ωB97X-D3(BJ) (ωB97X-V for some structures) run on reactant complex of the gas-phase reaction Ru(C6H6) + Si(OH)3(Si(OH)3) → Ru(Si(OH)3)2(C6H6), triplet; second reactant: a molecular model of an oxygen vacancy, which is an Si-Si bond; surface modeled: silica finished: ΔS(298 K, 1 bar) relative to separated reactants = -165.6 J/(mol K)
ωB97M-V//ωB97X-D3(BJ) run on dissociative ionization of gaseous Si(SiH₃)Cl₃ into Si(SiH₃)Cl₂ + Cl⁺ + 2 e⁻ by electron impact (remark: not checked against measurements) finished: thermodynamic energy threshold E_thr at 0 K = 17.64 eV
ωB97M-V/SMD//B3LYP-D4 run on second transition state in the aqueous cleavage of the Si-N bond of Si(NHSiH3)3-NH2 (a cluster model of silicon nitride) by HF with acetic acid, 3 further explicit waters, etchant at 1 mol/L, its parts already together, associative path; at this point: Si-N breaks finished: Wiberg bond index of the Si–N bond to the leaving group = 0.13, intrinsic atomic orbital partial charge on the central silicon atom = 1.81 e, charge of the departing N atom in the intrinsic atomic orbital basis = -0.83 e
r2SCAN+rVV10 run on H-covered 4H-SiC(11-20), neutral Ge atom on Si's site, 1.07 nm² cell (remark: its k-points omit Γ, so the gap may be too wide) finished: highest occupied level of the slab (with Ge in the fifth atomic layer, relative to vacuum) = -5.44 eV, lowest unoccupied level of the slab (with Ge in the fifth atomic layer, relative to vacuum) = -1.91 eV
ωB97X-D3(BJ) run on gas-phase protolysis ScCp3 + HCOOH → Sc(HCOO)Cp2 + CpH finished: ΔS‡(298 K, 1 bar) relative to separated reactants on the singlet surface = -160.0 J/(mol K), zero-point energy correction to the activation enthalpy from separated reactants (singlet pathway) = -10.9 kJ/mol
r2SCAN+rVV10 run on vacuum-separated Hf₀.₅Zr₀.₅O₂ (100) slab containing 6 cation planes and constructed from the antipolar orthorhombic structure (space group Pbca), indexed using lattice parameters 10.0, 5.2 and 5.1 Å, alternating planes of hafnium and zirconium, uptake of 2 H₂O per 27 Å² cell on each face (remark: not checked against measurements; sensitive to the arrangement of H; the k-mesh can miss a band edge) finished: mean ionization potential (IP) of the top and bottom surfaces = 7.23 eV, E_vac − E_CBM averaged over both faces = 2.75 eV, calculated energy gap (counting any surface states) = 4.48 eV
ωB97M-V//PBE0-D3(BJ) run on the gas-phase reaction PPhCl2 → PCl2 + Ph (remark: not checked against measurements) finished: bond dissociation enthalpy, ΔH_298 = 338.4 kJ/mol, reaction Gibbs energy, ΔrG, at T = 298 K and p = 1 bar = 284 kJ/mol, reaction Gibbs energy, ΔrG, at T = 500 K and p = 1 bar = 245 kJ/mol, reaction Gibbs energy, ΔrG, at T = 700 K and p = 1 bar = 208 kJ/mol
r²SCAN run on a-InGaZnO (In:Ga:Zn = 1:1:2), O atom (bonded to 1 Ga and 2 Zn; 2.76 Å from the defect) at interstitial H (charge -1; as H on metal; nearest metals Ga at 1.6 Å, Zn at 2.1 Å, Ga at 2.6 Å, Zn at 2.7 Å and Ga at 3.1 Å) (remark: not checked against measurements; a learned potential made the glass; usually not the lowest form at this charge; without the cell's charged background, about 0.2 eV higher per unit of positive charge; with the core hole its sign may differ) finished: O 1s binding energy shift in the initial-state approximation, relative to the O mean in the pristine film = -0.25 eV, O 1s binding energy shift without final-state effects, relative to the same atom in the absence of the defect = 0.04 eV
RPBE//rev-vdW-DF2 run on reaction RuO(PhEt)* → Ru(PhEt)* + O* on Ru(10-11), PhEt: ethylbenzene (remark: the top lies below the separated reactants or products) finished: reaction barrier measured from the adsorbed reactant = -0.02 eV
ωB97M-V/SMD//B3LYP-D4 with 12 explicit outer waters run on aqueous [Cu(H3SiO4)2(H2O)3], square pyramidal, doublet, ligand bound by 2 O, protonated at O ×6; ligand, in any protonation state: silicate finished: intrinsic atomic orbital charge summed over the explicit outer waters = 0.20 e
r2SCAN+rVV10 run on (2×1) Si(100) with H on every dimer atom, one each, plus 2.5 adsorbed HF per nm², 1.18 nm^2 surface supercell (remark: a rebuilt layer, which a real surface needn't reach) finished: broken backbonds per supercell = 3
RPBE on rescaled r2SCAN geometries run on IrSi (space group Pnma), bound O–vacancy pair, with the vacancy on the Ir site, (remark: not checked against measurements) finished: common logarithm of the vacancy content per matrix atom that puts half of the O in O–vacancy complexes at 100 °C = -30.2, common logarithm of the vacancy content per matrix atom that puts half of the O in O–vacancy complexes at 400 °C = -16.7, common logarithm of the vacancy content per matrix atom that puts half of the O in O–vacancy complexes at 800 °C = -10.4